Crystal, System, Method, Remark, Log10 of the uptake rate on Mo(110) over that on SiO2 (150 °C), Log10 of the uptake rate on Mo(110) over that on SiO2 (250 °C), Log10 of the uptake rate on Mo(110) over that on SiO2 (350 °C)
bare Mo(110) versus amorphous SiO2 with 4.1 OH per nm², "initial uptake of pentakis(dimethylamido)tantalum with no inhibitor, precursor at 10 Pa", transition-state theory on r2SCAN+rVV10 (no better than guessing on published processes), "this method missed its lab check on sticking probabilities; first steps on ideal surfaces, not a film's selectivity; one patch of a glass that a learned potential made; the slab has a lower form; this approach missed its lab check on selectivity; uptake on Mo(110) may be too high", 0.0, 0.0, 0.0